DFT-PBE predicts that Mg3Zn5O8 (space group P3m1) (+2% uniaxial strain along [1-100]) has an electron effective mass m* of 0.25 mₑ.